Calculated properties

At the MS1 level, an Ag_Si center in C-type Lu2Si2O7 (1/6 substitution) shows a total magnetization of the cell of 1 μB and a largest atomic spin magnetic moment of 0.574 μB. At the GAM level, a Ge_Ga center in BaMnGa3 in No. 123 (1/18 substitution) (remark: doubtful) shows a total magnetization of the cell of 0.001 μB and a largest atomic spin magnetic moment of 2.656 μB.